trigonal Ga2AlN3 (P3m1), ε_[11-20] = -2%, uniaxial
functional: PBEsol
average lateral strain: 0.486 %

rhombohedral LiNbO3 (R3c), ε_[11-20] = +2.4%, uniaxial
functional: PBE
average lateral strain: -0.515 %